Computed values

Within r2SCAN meta-GGA, AgTeSe2 in I4/mmm is found to have a 4p orbital population per Se atom (occupied states) of 4.3 and a centroid of the occupied Se 4p PDOS (EF = 0) of -3.41 eV.
GdCuGe in P63/mmc was studied in r2SCAN meta-GGA, where its modulus of elasticity in shear equals 58.6 GPa, its Young's modulus equals 145 GPa, its Poisson coefficient equals 0.24, its ρ_calc equals 8.30 g cm⁻³, its bulk modulus equals 89.9 GPa and its universal anisotropy index (5G_V/GR + KV/KR − 6) equals 0.44.
Within r2SCAN meta-GGA, Eu2Zn2As3 in C2/m is found to have a D(EF) of 0.15 per eV per atom.
Within r²SCAN+rVV10 shifted to the HSE06 gap, C6H4Cl3N in P21 is found to have a lowest photon energy with direct absorption coefficient α_dir ≥ 1 μm⁻¹ of 4.25 eV, a computed blueshift of the absorption onset from the bandgap of 0.14 eV, a lowest photon energy with direct absorption coefficient α_dir ≥ 10 μm⁻¹ of 4.45 eV, a linear absorption coefficient (direct transitions, 589 nm) of 0.00 per μm and a η_max of an ideal 0.5 μm thick solar cell (direct transitions only) of 0.0 %.